1. wurtzite GaN [P63mc], P on N's site next to interstitial H, charge 0, spin 1/2, about Cs symmetry, nucleus: Ga with 3 N at 1.92 to 1.94 Å, 1 H at 2.09 Å and 1 P at 2.24 Å, 2.09 Å from the atom with the most spin: r2SCAN on HSE06 geometries (remark: this charge is never the stable one) quadrupole coupling eQVzz/h of ⁶⁹Ga 16.8 MHz, net spin on the atom (in its Voronoi cell) 0.037 electrons
2. β-Ga2O3 [C2/m], interstitial N, charge +1, spin 1, about Cs symmetry, nucleus: Ga with 4 O at 1.83 to 1.86 Å, 3.08 Å from the atom with the most spin: DD-PBE0 on HSE06 geometries (remark: the sign means little, as η is near 1) quadrupole coupling eQVzz/h of ⁶⁹Ga -15.9 MHz
3. IGZO [P2/m], S substitutional on O (SO), Ga and Zn ordered in rows, charge +3, spin 1/2, on the O site with 3 In and 1 Zn at a mean 2.12 Å, about C1 symmetry, nucleus: Ga with 5 O at 1.86 to 2.15 Å, 4.13 Å from the atom with the most spin: DD-PBE0 on HSE06 geometries (remark: this charge is never the stable one) quadrupole coupling eQVzz/h of ⁶⁹Ga 10.0 MHz, net spin on the atom (in its Voronoi cell) 0.000 electrons